First-principles data

Calculations on trigonal FrKCuAuTe<sub>2</sub> in P3m1, #156 with PBEsol yield an enthalpy of formation of -0.55 eV atom⁻¹.
Calculations on trigonal MgHgS<sub>2</sub> in P3m1, #156 with PBEsol yield an enthalpy of formation of -0.80 eV atom⁻¹.
With SevenNet-l3i5 (machine-learned potential), we obtain for Mg6SnSiO2 in P4/mmm an enthalpy of formation of -1.03 eV atom⁻¹.
Calculations on tetragonal TiMnSb in P4/nmm, #129 with SevenNet-l3i5 (machine-learned potential) yield an enthalpy of formation of -0.36 eV atom⁻¹.